DFT results

When Nb2CrMn (Fm-3m) is calculated with DFT-r2SCAN, the bulk modulus is 223 GPa.
When Pt4GeTe5 (R-3m, #166) (-2.4% biaxial strain in the (11-20) plane) is calculated with DFT-HSE06, the computed band gap is 0.00 eV.
We ran rSCAN on Ag3VS3Te (R3m, #160) (remark: doubtful: it includes the strain energy of another functional's geometry) and found that its energy of formation is -0.42 eV/atom.
We ran MS-B86bl on CsRbCu2F6 (I422) and found that its energy of formation is -1.92 eV/atom.
We ran r2SCAN+D3(BJ) on C6H12Se2 (P-1, #2) (at 1.5 GPa) and found that its volume is 9.2 Å³/atom.
We ran rVV10 on C3H3IN2O3 (P21/m, #11) (at 3 GPa) and found that its volume is 11.0 Å³/atom.
When AgCu2PS4 (I-42m, #121) is calculated with MACE-MPA-0 (machine-learned potential), the energy of formation is -0.26 eV/atom.
When LiAlS2 (lithium aluminum sulfide) (I-42d, #122) is calculated with DFT-PBEsol, the density is 2.059 g/cm³, the mean distance to the nearest neighbour is 2.306 Å, the lattice constant a is 5.585 Å, the lattice constant c is 10.14 Å and the mean distance from the Li site to its 4 nearest neighbours is 2.435 Å.
When intermetallic CoSnNi6 (P4/mmm, #123) is calculated with SOGGA (remark: doubtful: it includes the strain energy of another functional's geometry), the energy of formation is -0.09 eV/atom.
When La2Y3LuO9 (lanthanum yttrium lutetium oxide) (P3m1, #156) (-3.6% uniaxial strain along [0001]) is calculated with DFT-PBEsol, the volume is 13.8 Å³/atom.
We ran AM05 on intermetallic PtAlNi (P3m1, #156) (remark: doubtful: it includes the strain energy of another functional's geometry) and found that its energy of formation is -0.38 eV/atom.
When Rb3K2LiSb2 (rubidium potassium lithium antimonide) (R-3m, #166) is calculated with DFT-HSE06, the elastic Debye temperature is 135.8 K.
When Sr2ZrRuO6 (I4/m) is calculated with SevenNet-0 (machine-learned potential), the volume is 13.5 Å³/atom.
We ran PBE+U on Sr3CoNbO7 (Aea2) and found that its energy of formation is -2.85 eV/atom.
We ran DFT-PBEsol on La12Pb3Al (P4/mmm) and found that its elastic constant C33 is 68.08 GPa, its elastic constant C44 is 31.78 GPa, its Poisson's ratio (Hill average) is 0.272, its longitudinal speed of sound in a polycrystal is 3.151 km/s, its transverse speed of sound in a polycrystal is 1.765 km/s and its elastic Debye temperature is 187.1 K.
We ran DFT-r2SCAN on intermetallic Hf2Pt2GaBi (Pmn21, #31) and found that its energy relative to the I-42d order is 3.167 meV/atom.
When Ba2MnZn2As2O2 (I4/mmm) (spins alternating (110) planes) is calculated with N12, the density of states within about 0.4 eV of the Fermi level is 0.281 states/eV per atom and the largest spin moment on one atom is 3.996 μB.
We ran DFT-HSE06 on intermetallic BaCa2Cd (Cmcm, #63) and found that its elastic Debye temperature is 150.5 K.
We ran MACE-MPA-0 (machine-learned potential) on Mg2ZrSnO6 (magnesium zirconium tin oxide) (R3, #146) and found that its elastic constant C44 is 85.66 GPa, its Poisson's ratio (Hill average) is 0.272, its longitudinal speed of sound in a polycrystal is 7.336 km/s, its transverse speed of sound in a polycrystal is 4.104 km/s and its elastic Debye temperature is 597.4 K.
When C8H18P2O4 (C2/m, #12) is calculated with r2SCAN+D3(BJ), the mean electron mass is 2.57 m_e.
When NbWMoSe6 (niobium tungsten molybdenum selenide) (Cm, #8) (-1% biaxial strain in the (010) plane) is calculated with rVV10, the density of states within about 0.2 eV of the Fermi level is 0.445 states/eV per atom, the energy relative to the unstrained cell is 1.545 meV/atom and the mean in-plane stress, positive in tension is -1.168 GPa.
We ran DFT (LDA) on V2MoGe2 (vanadium molybdenum germanide) (P4/mbm, #127) (-1% biaxial strain in the (110) plane) and found that its density of states within about 0.2 eV of the Fermi level is 0.929 states/eV per atom.
When NpSi2 (C2/c) is calculated with DFT-PBEsol, the volume is 17.6 Å³/atom.
When Pb2H7NS (Cc) is calculated with r2SCAN+rVV10, the energy of formation is -0.07 eV/atom.